HZO (HfZrO4) in Pc, #7 by DFT (LDA) => heat of formation -3.91 eV per atom
Pb4SOSeTe in Pm by HSE06@PBE => calculated Eg (direct) 1.366 eV
In3SbS3 in R3c, #161 by DFT (PBEsol) => mh* (harmonic average over directions) 0.703 m_0
Pb3SnCs4Br12 in Im-3m, #229 by DFT (PBEsol) => volume 40.0 Å3/atom
titanium orthosilicate (TiSiO4) in Cmmm, #65, (001) plane strained biaxially by -0.75% by DFT (PBEsol) => maximum first-shell O–neighbour separation r_max 1.974 Å, out-of-plane strain normal to (001) 0.451 %
4H-silicon carbide in P63mc, #186, initial symmetry P63mc by DFT (LDA) (remark: doubtful: it includes the strain energy of another functional's geometry) => heat of formation -0.30 eV per atom [experiment: formation enthalpy -0.345 eV/atom (4H)]
Al3B5N8 in Pmm2 by rev-vdW-DF2 => lattice constant a 5.457 Å, b 6.267 Å, length of lattice vector c 4.832 Å, density 2.483 g/cm^3, mean distance to the closest neighbouring atom 1.520 Å
Bi2Sb2S3Se3 in R3m, #160, at 1 GPa by optB88-vdW => calculated Eg (direct) 0.281 eV